Simulation summary

PBEsol run on GaAl2As3 [P3m1], neutral Ga vacancy, under +1% of biaxial strain in the (0001) plane ({111} on the underlying cubic axes), 54-atom cell (remark: doubtful) finished: net spin magnetic moment per cell = 0.500 Bohr magnetons, maximum atom-resolved spin moment = 0.050 Bohr magnetons
PBE run on GeSi5N8 [I-4, no. 82], neutral missing N atom (next to 1 Ge and 2 Si), 28-atom host supercell finished: net spin magnetic moment per cell = 0.999 Bohr magnetons, maximum atom-resolved spin moment = 0.160 Bohr magnetons
LDA run on t-barium tetrafluorostannate, Sb substituting for Sn, site fraction 1/4 (remark: doubtful) finished: net spin magnetic moment per cell = 0.310 Bohr magnetons, maximum atom-resolved spin moment = 0.034 Bohr magnetons
LDA run on Hf3Si3N8 [R3], In substituting for Si, 1 in 6 finished: net spin magnetic moment per cell = 1 Bohr magnetons, maximum atom-resolved spin moment = 0.333 Bohr magnetons
RPBE run on Sc4S3Se3, Pb substituting for Sc (next to 4 S and 2 Se) in a sheet, 1 in 8 (remark: doubtful) finished: net spin magnetic moment per cell = 0.111 Bohr magnetons, maximum atom-resolved spin moment = 0.018 Bohr magnetons
PBE+D3(BJ) run on Hf2S3Se [P3m1, no. 156], neutral missing S atom (site 2 of 3), 24-atom host supercell (remark: doubtful: the moment doesn't fit the electron count, so bands are partly filled on this k-mesh) finished: net spin magnetic moment per cell = 1.124 Bohr magnetons, maximum atom-resolved spin moment = 0.125 Bohr magnetons
LDA run on Ga3AlN4 [Amm2], neutral N vacancy (next to 4 Ga), 32-atom cell (remark: doubtful) finished: net spin magnetic moment per cell = 0.137 Bohr magnetons, maximum atom-resolved spin moment = 0.017 Bohr magnetons
PBEsol run on CoNi3Al4 [Im-3m, no. 229], neutral Ni-on-Al antisite defect, 32-atom host supercell (remark: doubtful) finished: net spin magnetic moment per cell = 2.952 Bohr magnetons
PBE run on GaAl5P6 [P3m1, no. 156], neutral missing Al atom (site 5 of 5), 36-atom host supercell (remark: doubtful: the moment doesn't fit the electron count, so bands are partly filled on this k-mesh) finished: net spin magnetic moment per cell = 0.750 Bohr magnetons, maximum atom-resolved spin moment = 0.180 Bohr magnetons
PBEsol run on M'-yttrium tantalate, N substituting for O (4-fold site), 6.25% N substitution finished: net spin magnetic moment per cell = 0.999 Bohr magnetons, maximum atom-resolved spin moment = 0.420 Bohr magnetons
PBE+D4 run on wurtzite silicon carbide, neutral missing C atom, biaxially strained by +1.5% in the (0001) plane, cell of 36 atoms (remark: doubtful) finished: net spin magnetic moment per cell = 0.221 Bohr magnetons, maximum atom-resolved spin moment = 0.017 Bohr magnetons
PBEsol run on LaAuO2 [R-3m, no. 166], Ni substituting for Au, 25% Ni substitution finished: net spin magnetic moment per cell = 1 Bohr magnetons, maximum atom-resolved spin moment = 0.830 Bohr magnetons
LDA run on Ge2SiN4 [Pm], neutral Si vacancy (site 2 of 2), 42-atom cell (remark: doubtful: the moment doesn't fit the electron count, so bands are partly filled on this k-mesh) finished: net spin magnetic moment per cell = 3.889 Bohr magnetons, maximum atom-resolved spin moment = 0.701 Bohr magnetons
LDA run on SnGeBi4Se8, Pb substituting for Bi (site 3 of 4) in a sheet, 12.5% Pb substitution (remark: doubtful) finished: net spin magnetic moment per cell = 0.007 Bohr magnetons, maximum atom-resolved spin moment = 0.001 Bohr magnetons
r²SCAN run on Zn3SSeTe [P3m1], Sb substituting for Se (site 1 of 2), 1 in 6 (remark: doubtful) finished: net spin magnetic moment per cell = 0.109 Bohr magnetons, maximum atom-resolved spin moment = 0.020 Bohr magnetons
PW91 run on C (carbon), substitutional P in a sheet, site fraction 1/32 finished: net spin magnetic moment per cell = 0.997 Bohr magnetons, maximum atom-resolved spin moment = 0.172 Bohr magnetons
LDA run on TiSnS2Se2 [P3m1, no. 156], Cl substituting for S (next to 3 Sn), site fraction 1/8 (remark: doubtful) finished: net spin magnetic moment per cell = 0.006 Bohr magnetons, maximum atom-resolved spin moment = 0.001 Bohr magnetons
PBEsol run on SnSi3O8 [Cmmm, no. 65], neutral missing Si atom (site 2 of 2), 24-atom host supercell (remark: doubtful: the cell isn't fully relaxed) finished: net spin magnetic moment per cell = 2.315 Bohr magnetons, maximum atom-resolved spin moment = 0.540 Bohr magnetons
PBE run on Ga2ScN3 [P63mc, no. 186], neutral interstitial F, 48-atom host supercell (remark: doubtful: the moment doesn't fit the electron count, so bands are partly filled on this k-mesh) finished: net spin magnetic moment per cell = 0.536 Bohr magnetons, maximum atom-resolved spin moment = 0.049 Bohr magnetons
rVV10 run on SnC (tin carbide) [P63mc, no. 186], neutral missing C atom (site 2 of 3), 36-atom host supercell (remark: doubtful) finished: net spin magnetic moment per cell = 0.245 Bohr magnetons, maximum atom-resolved spin moment = 0.035 Bohr magnetons
r²SCAN run on MgGeCS [Pmm2, no. 25], neutral missing Ge atom, 32-atom host supercell finished: net spin magnetic moment per cell = 4 Bohr magnetons
LDA run on AlCl3 (aluminum chloride) [C2/m, no. 12], Zn substituting for Al, 25% Zn doping, -1.5% biaxial strain in the (001) plane finished: net spin magnetic moment per cell = 0.966 Bohr magnetons, maximum atom-resolved spin moment = 0.108 Bohr magnetons
PBE run on SnSi3C4 [R3m, no. 160], B substituting for C (site 1 of 2), -0.5% biaxial strain in the (111) plane (indexed on the ordered cell), 1 in 16 (remark: doubtful) finished: net spin magnetic moment per cell = 0.000 Bohr magnetons, maximum atom-resolved spin moment = 0.000 Bohr magnetons
LDA run on orthorhombic silicon disulfide, In substituting for Si, site fraction 1/16 (remark: doubtful) finished: net spin magnetic moment per cell = 0.331 Bohr magnetons, maximum atom-resolved spin moment = 0.041 Bohr magnetons